DFT results

Calculations on SrCdO2 in Pnma with HSE06 yield a theoretical Eg (direct) of 2.10 eV and a theoretical E_gap with SO coupling of 2.01 eV.
Calculations on a (0 0 1)-oriented surface of monoclinic Sr2Ga in C2/m with r²SCAN+rVV10 yield a specific surface energy of 0.40 J/m2.